Crystal & Symmetry & Case & Theory & Result & observed \\
\hline
ordered ZnSe$_{0.5}$Te$_{0.5}$ & R3m & +1% (0001) biaxial strain & HSE06 & calculated E$_{g}$^dir 1.528 eV & unstrained ZnSe0.5Te0.5 (alloy, F-43m): band gap = 2.3 eV \\
ordered AlP$_{0.2}$As$_{0.4}$Sb$_{0.4}$ & Imm2 & - & HSE06 & calculated E$_{g}$^dir 1.627 eV & - \\
ordered Cs$_{1.5}$Rb$_{0.5}$LiP & Pm & +3% [100] uniaxial strain, lateral dimensions fixed & rev-vdW-DF2 & calculated E$_{g}$^dir 0.785 eV & - \\
Pb$_{3}$S$_{2}$Se & C2/c & -2.4% (001) biaxial strain & HSE06 & calculated E$_{g}$^dir 0.704 eV; energy difference ΔE with respect to the unstrained lattice 8.454 meV/atom; average in-plane stress (σ$_{xx}$ + σ$_{yy}$)/2 (tensile > 0) -2.091 GPa & - \\